First-principles data

single Ru adatom on one layer of pseudomorphic Pd on W(110)
functional: RPBE
remark: the same calculation in r2SCAN+rVV10 missed its lab check on metal adatoms; the added element's arrangement is assumed
adsorption energy referenced to the isolated gas-phase atom (negative if bound): -2.878 eV

uncovered (111) face of CoSi₂ with a terminal silicon–cobalt–silicon trilayer, surface Co atom (bonded to 7 Si, and to Ti of the adsorbate; 0.4 Å below the adsorbate-free surface's top heavy atom) beside intact adsorbed TiCl4, adsorbate coverage of 0.91 per nm²
functional: PBEsol ΔSCF on r2SCAN+rVV10 geometries
remark: its lab check passed, but had no case like this; its calibration, in a metal, may not carry over; at best metastable, as a reacted form is lower
Co 2p3/2 core-level binding energy (CLBE, Fermi-level reference, aligned to one measured peak): 778.78 eV

methyl-terminated OSG (SiCOH) with Me/Si = 1.0 (Si₂₂C₂₂O₃₃H₆₆ cell), reaction Si-O + HF → Si-F + H-O of one molecule with one Si-O bond, at one Si–O–Si linkage of 132°, 1.63 Å breaking bond selected for a low-energy saddle point, target Si bonded to 3 O and 1 C, leaving O to 2 Si
functional: rev-vdW-DF2 on r2SCAN+rVV10 geometries
remark: the same calculation in r2SCAN+rVV10 missed its lab check on reaction energies; the glass is a bond-switching model
E(product) − E(empty glass) − E(free molecule): -0.19 eV

monoclinic HfO₂ (space group P2₁/c, #14), Ru replacing Hf (RuHf), total spin moment of 2 μB in the 0 charge state and 1 μB in the -1 charge state
functional: HISS
remark: from an extrapolated curve; such barriers missed their lab check, and real ones can be far lower
electron capture barrier Eb (classical, CCD, initial charge state q = 0): 1.80 eV